DFT results

Calculations on monoclinic Zr2CoNi (P2_1/m) with r²SCAN yield a density of states at the Fermi energy of 0.86 per eV per atom. Calculations on hexagonal Ba3Sr3AgIn2 (P-62m) with r²SCAN yield a density of states at the Fermi energy of 0.76 per eV per atom.